Computed values

Within DFT (LDA), SnHfSiO6 in P2 is found to have a computed band-gap energy of 3.52 eV.